Simulation summary

- TiNiSi (P-62m), (10-10) surface, 15.7 Å film: BEEF-vdW work function 3.82 eV
- Cu2Au3(001) surface (C2/m, #12), film 8.9 angstroms in thickness: r2SCAN (remark: doubtful: the k-mesh, or the interpolation on it, may be too coarse) work function 4.86 eV
- MgAgCu2 (I4/mmm), (100) surface, 9.6 Å film: SCAN+rVV10 (remark: doubtful: the k-mesh, or the interpolation on it, may be too coarse) work function 4.03 eV
- NiTaGe(100) surface (Pnma, #62), film 12.4 angstroms in thickness: LDA work function 4.86 eV
- Pd8NbTi2(001) surface (C2/m, #12), film 18.0 angstroms in thickness: v2-sregTM work function 4.11 eV
- TaPd2Cu (P4/mmm), (110) surface, 4.0 Å film: r2SCAN+SOC work function 4.51 eV
- Sn2V, (0001) film, t ≈ 7 Å, outermost Sn atoms replaced with Pb: r2SCAN work function 3.95 eV
- MgCaBa6(100) surface (I4/mmm, #139), film 9.5 angstroms in thickness: HSE06 work function 2.40 eV
- AgCu2AuSn2 (Cmcm), (010) surface, 6.3 Å film: PBEsol work function 4.32 eV
- Cu4Pt3(100) surface (I4/mmm, #139), film 4.1 angstroms in thickness: r2SCAN+SOC work function 4.87 eV
- Pd4LaCaGe2(11-20) surface (P-6m2, #187), film 6.5 angstroms in thickness: PBEsol work function 3.68 eV
- InAg8(100) surface (I4/mmm, #139), film 13.0 angstroms in thickness: HSEsol (remark: doubtful) work function 4.14 eV
- BiMg8(101) surface (I4/mmm, #139), film 12.1 angstroms in thickness: MS-PBEl work function 3.45 eV
- PdNiCu2 (R-3m), (11-20) surface, 5.2 Å film: AM05 work function 4.39 eV
- AlGaFe(110) surface (I4mm, #107), film 10.7 angstroms in thickness: PBEsol (remark: doubtful) work function 4.51 eV
- RhIr(100) surface (Pmmn, #59), film 12.1 angstroms in thickness: HSE06 work function 4.53 eV
- Sc5SnBi4 (I4/m), (110) surface, 13.2 Å film: BEEF-vdW work function 4.53 eV
- GaAu6Mg5(001) surface (Immm, #71), film 13.9 angstroms in thickness: MVS work function 4.10 eV
- Ca6NiAs2 (P-62m), (10-10) surface, 6.8 Å film: LDA work function 2.54 eV
- BiZrHf(110) surface (I4mm, #107), film 10.6 angstroms in thickness: HISS work function 3.83 eV
- Pt4Ni (I4/m), (110) surface, 12.9 Å film: PBEsol work function 5.43 eV
- Al2AgTi(110) surface (P4mm, #99), film 10.5 angstroms in thickness: LDA work function 4.27 eV
- Nb2Se (C2/m), (100) surface, 13.9 Å film: r2SCAN+SOC work function 3.95 eV
- In2Pt5(010) surface (Cccm, #66), film 12.2 angstroms in thickness: HSE06 work function 4.77 eV
- ZnAuGe(110) surface (F-43m, #216), film 4.3 angstroms in thickness: r2SCAN work function 4.63 eV
- Tl3Ca(111) surface (Pm-3m, #221), film 11.0 angstroms in thickness: PBEsol work function 3.64 eV
- NiTe(11-20) surface (R3m, #160), film 20.7 angstroms in thickness: mTASK work function 4.35 eV
- Sc2Ni3Si (P63/mmc), (10-10) surface, 4.3 Å film: r2SCAN work function 3.54 eV
- AlCo2Ti(100) surface (Imm2, #44), film 6.2 angstroms in thickness: r2SCAN (remark: doubtful) work function 4.03 eV
- CoAg2Ba2O2Se2(100) surface (I4/mmm, #139), film 8.1 angstroms in thickness: PBEsol work function 3.74 eV
- LuPtP (P-6m2), (11-20) surface, 10.1 Å film: r2SCAN+SOC work function 4.26 eV
- Cr3N2, (0001) film, t ≈ 7 Å, outermost N atoms replaced with O: TM work function 5.15 eV